Simulation summary

Calculations on CH3C adlayer on the N/Ti-terminated TiN(100) surface (slab area 1.07 × 10⁻¹⁴ cm² per cell) with r2SCAN+rVV10//rev-vdW-DF2 (remark: not checked against measurements) yield a mean formation energy per adsorbate (7.5 per nm², against CH4(g) and H2(g)) of 3.26 eV, a mean formation energy per adsorbate (8.4 per nm², against CH4(g) and H2(g)) of 3.36 eV, a mean formation energy per adsorbate (9.3 per nm², against CH4(g) and H2(g)) of 3.50 eV and a mean formation energy per adsorbate (11.2 per nm², against CH4(g) and H2(g)) of 3.71 eV.
With RPBE-D3//r2SCAN+rVV10, we obtain for 2-butyne adsorbed on hydroxylated α-Al2O3(0001), with 15.3 bridging OH per nm² (coverage 0.73 per nm², intact) (remark: not checked against measurements) an adsorption energy (negative if bound) of -0.59 eV.
Calculations on an O atom (bonded to 2 In and 1 Zn; 3.33 Å from the defect) at an O vacancy (charge 0; the missing O was bonded to 2 In and 3 Zn; nearest metals Zn at 2.0 Å, In at 2.0 Å, Zn at 2.1 Å, In at 2.2 Å and Zn at 2.5 Å) in amorphous InZnO_x (In/Zn = 1/2) with r²SCAN (remark: not checked against measurements; a learned potential made the glass; it may ionize in a larger cell; with the core hole its sign may differ) yield an initial-state O 1s binding-energy shift (relative to its element's mean in the defect-free film) of -0.41 eV and an initial-state O 1s binding-energy shift (relative to the same atom without the defect) of -0.04 eV.
Calculations on the gas-phase reaction [NbH5]2 → 2 NbH5 with a collision-limit estimate on r2SCAN-D4//PBE0-D3(BJ) (remark: not checked against measurements) yield a log10 of an upper bound on the high-pressure rate constant in s⁻¹ (200 °C) of -13.2, a log10 of an upper bound on the high-pressure rate constant in s⁻¹ (300 °C) of -7.6 and a log10 of an upper bound on the high-pressure rate constant in s⁻¹ (400 °C) of -3.7.
Calculations on the reaction RuCpEt(CO)2 → Ru(C5H5)(CO)2* + Et* (RuCpEt(CO)2 = dicarbonyl(cyclopentadienyl)(ethyl)ruthenium) on bare C54-TiSi2(001) (1.57 nm² cell) with RPBE//r2SCAN+rVV10 (remark: r2SCAN+rVV10 missed its lab check on barriers; a higher saddle may lie on the way; includes a rearrangement of the surface; the adsorbed molecule has a nearly broken bond; the slab has a lower form) yield an activation barrier (from the adsorbed state) of 0.63 eV.
With HSE06 ΔSCF on r2SCAN+rVV10 geometries, we obtain for a surface N atom (bonded to Si, and to Ta of the adsorbate; accepting an H bond from N; level with the adsorbate-free surface's top heavy atom) beside the adsorbed product of the step N-TaCl4* + NH3 → N-TaCl3(NH2)* + HCl (earlier: TaCl5 binds at N-H and loses Cl as HCl) on β-Si3N4(0001) (6.0 NH2/nm², 6.0 NH/nm²) (surface coverage 0.67 nm⁻²) (remark: its lab check passed, but had no case like this; the product may have lower forms) a core-level N 1s binding energy (from the vacuum level of the adsorbate-free surface, calibrated to one measured line) of 400.10 eV and a core-level N 1s binding-energy shift (relative to the substrate's own line) of -0.34 eV.
With B3LYP-D4/C-PCM with no outer waters, we obtain for [VOF2(OH)(H2O)]⁻ dissolved in water (distorted trigonal bipyramidal, doublet) a O-H bond length of the most positive H of 0.972 Å, a zero-point energy of 116.7 kJ/mol and a coordination number of V of 5.
With r²SCAN, we obtain for an O atom (bonded to 1 In, 1 Ga and 1 Zn; 2.00 Å from the defect) at interstitial H (charge +1; as a hydroxyl; nearest metals Ga at 2.3 Å, Zn at 2.5 Å, In at 2.6 Å, Ga at 2.8 Å and Zn at 3.4 Å) in amorphous InGaZnO4 with a low mass density of 5.24 g cm⁻³ (remark: such values missed their lab check; a learned potential made the glass; includes a lasting rearrangement of the glass) a quadrupole coupling C_Q of ¹⁷O of 4.34 MHz and a field-gradient asymmetry η of 0.49.
Calculations on a Zn atom (bonded to 4 O; to 5 O without the defect; 3.33 Å from the defect) at an O vacancy (charge +2; the missing O was bonded to 4 Zn; nearest metals Zn at 2.0 Å, Zn at 2.1 Å, Zn at 2.2 Å, Zn at 2.8 Å and Zn at 3.3 Å) in In-Ga-Zn oxide (amorphous, 1:1:4 metal atomic ratio) with LAK on r2SCAN geometries (remark: such values missed their lab check; a learned potential made the glass) yield a quadrupole coupling C_Q of ⁶⁷Zn of 46.5 MHz.
Calculations on wurtzite-structure Al0.75Sc0.25N with 16.7% of its cation sites occupied by Y ((0001) epitaxial film, biaxial strain of 0%, alloy modelled by one Al28Sc12Y8N48 SQS, spatially uniform P reversal passing through hexagonal BN-like layers) with LDA (remark: the same calculation in r2SCAN+rVV10 missed its lab check; real films switch at far lower fields) yield an intrinsic coercive field from the path's steepest slope (forward) of 18.7 MV/cm and an intrinsic coercive field from the path's steepest slope (backward) of 19.5 MV/cm.
Calculations on one impact of a neutral 8 eV He atom on clean (100)-oriented tungsten surface (perpendicular impact on a slab at 0 K, lateral offsets of 1.81 and 1.89 Å from two uppermost W atoms, depth positive below the highest host atom and negative above) with r2SCAN molecular dynamics (remark: one trajectory, not a mean) yield a distance from the projectile to its nearest atom (at 26.5 fs) of 1.55 Å, a distance from the projectile to its nearest atom (at 33.8 fs) of 1.41 Å, a distance from the projectile to its nearest atom (at 45.9 fs) of 1.79 Å, a distance from the projectile to its nearest atom (at 55.9 fs) of 2.28 Å, a distance from the projectile to its nearest atom (at 60 fs) of 2.67 Å and a distance from the projectile to its nearest atom (at 67.7 fs) of 3.60 Å.
With B2GP-PLYP-D3(BJ)//ωB97X-D3(BJ), we obtain for the GeBr2⁺ + Cl + 2e⁻ channel in electron ionization of gaseous GeClBr2 (remark: not checked against measurements) a thermochemical threshold energy at 0 K of 11.59 eV.
Calculations on the gas-phase reaction Ge(OiPr)2 → Ge(OiPr) + OiPr with a collision-limit estimate on CCSD(T)//PBE0-D3(BJ) (remark: not checked against measurements) yield a log10 of an upper bound on the high-pressure rate constant in s⁻¹ (200 °C) of -24.3, a log10 of an upper bound on the high-pressure rate constant in s⁻¹ (300 °C) of -16.6 and a log10 of an upper bound on the high-pressure rate constant in s⁻¹ (400 °C) of -11.1.
With B3LYP-D4/C-PCM with no outer waters, we obtain for the uncharged aqueous species [TiO(C4H2O4)(H2O)3] (distorted octahedral, singlet, ligand bound by 2 carboxyl O; ligand, in any protonation state: maleate) a highest harmonic wavenumber of 3837 cm-1.
Calculations on an In atom (bonded to 5 O at 2.06 to 2.41 Å) in In-Ga-Zn oxide (amorphous, 10:1:1 metal atomic ratio) (defect-free quenched configuration #2) with LAK on r2SCAN geometries (remark: such values missed their lab check, which had only other elements; a learned potential made the glass) yield a quadrupole coupling C_Q of ¹¹⁵In of 170 MHz.
With harmonic transition-state theory on rev-vdW-DF2, we obtain for Al(CH3)3_ads + MoI4_ads → Al(CH3)3I_ads + MoI3_ads over Mo(110) (remark: this method missed its lab check on barriers; an adsorbate has partly split; a pose with a barely broken bond is lower; a bond is so stretched that an adsorbate may be little more than its pieces; close to its periodic image, so may depend on the cell's size; a lower minimum than the products' lies just after the saddle; only an estimate, as no saddle converged; a reactant or product has no intact minimum) a log10 of the backward rate constant in s⁻¹ (300 °C, per site at unit coverages) of 13.1.
With r2SCAN+rVV10, we obtain for the reaction Hf-O-H* + Zr(NMe2)4 → Hf-O-Zr(NMe2)3* + HNMe2 (next cycle's ligand exchange; following O-H* + HfCl4 → O-HfCl3* + HCl and then O-HfCl3* + H2O → O-HfCl2(OH)* + HCl and then O-HfCl2(OH)* + H2O → O-HfCl(OH)2* + HCl and then O-HfCl(OH)2* + H2O → O-Hf(OH)3* + HCl; the grafted Hf is bonded to one O and one OH of the surface) on low-cristobalite SiO2(101) with 4.9 single silanol groups per square nanometre (slab model with a 1.63 nm² lateral cell) a Bader charge of the reacting Zr atom at the transition state of 2.45 e and a Bader charge of the reacting N atom at the transition state of -1.24 e.
Calculations on CH4 adsorbed on bare θ-TaN(0001), ending in Ta (molecular adsorption, coverage 1.12 nm⁻²) with vdW-DF2 (remark: the same calculation in r2SCAN+rVV10 missed its lab check; the surface is metastable, as it has a lower form) yield an adsorption energy (negative if bound) of -0.11 eV.
Calculations on the etch step (*Ge)2(*GeH)GeH + HF(g) + HF(g) → (*Ge)2(*GeH)GeF + HF(g) + H2(g) (HF replacing H, with a second HF as the proton's relay) on H-terminated Ge(100)-(2×1) (one H per dimer atom) (simulation box with 1.28 nm² in-plane area) with r2SCAN+rVV10 (remark: its k-points omit Γ, so the gap may be too wide) yield a lowest unoccupied level of the slab (after the step, with any gaseous product gone, relative to vacuum) of -3.83 eV.
With RPBE//rev-vdW-DF2, we obtain for the elementary step CH3* + * → CH2* + H* on Ru(10-15) an activation barrier from the adsorbed reactant of 0.63 eV.
Calculations on the gas-phase dissociative ionization e⁻ + PdCpF → PdCp + F⁺ + 2 e⁻ with PBE0-D3(BJ)//ωB97X-D3(BJ) (remark: not checked against measurements; a ground state's spin is unsure; a structure keeps a stray imaginary mode) yield a thermochemical threshold energy at 0 K of 21.15 eV.
With r2SCAN ΔSCF on r2SCAN+rVV10 geometries, we obtain for an N atom (in C2H6N; bonded to 2 C, and to Al of the surface) of the adsorbed product of the step SiMe3(NMe2) → SiMe3* + NMe2* on bare AlN(10-10) (coverage 1.08 per nm²) (remark: its lab check passed, but had no case like this; the product may have lower forms) a core-level N 1s binding energy (from the vacuum level of the adsorbate-free surface, calibrated to one measured line) of 402.19 eV, a core-level N 1s binding-energy shift (relative to the substrate's own line) of 1.08 eV, an initial-state part of the N 1s shift (relative to the substrate's own line) of 0.29 eV and a final-state (screening) part of the N 1s shift (relative to the substrate's own line) of 0.79 eV.
Calculations on the gas-phase dissociative ionization e⁻ + NbMe2 → NbMe + CH3⁺ + 2 e⁻ with ωB97M-V//ωB97X-D3(BJ) (remark: not checked against measurements) yield a thermochemical threshold energy at 0 K of 12.55 eV.
With ωB97X-D3(BJ), we obtain for gaseous AlBr2⁻ (singlet, anion of: aluminium dibromide) a harmonic wavenumber (mode 1 of 3 in ascending order) of 90 cm-1, a harmonic wavenumber (mode 2 of 3 in ascending order) of 278 cm-1 and a harmonic wavenumber (mode 3 of 3 in ascending order) of 299 cm-1.